First-principles data

With GFN1-xTB (tight binding), we obtain for Ga₂InBAs₄ (Pm, no. 6) (+3.6% (001) biaxial strain, out-of-plane dimension fixed) an E_strained − E_unstrained of 26.24 meV atom⁻¹ and an average of the two in-plane principal stresses (tension taken as positive) of 5.104 GPa.